Computed values

Calculations on Hf3Ni4Ge2Si2 [Immm, No. 71] with PET-OMat-S (machine-learned potential) yield a bulk modulus of 162 GPa.
With PBEsol, we obtain for Re incorporated on the Ge sublattice in double perovskite MgLa2GeO6 (1 in every 4 substituted) a calculated gap between filled and empty levels of 0.886 eV.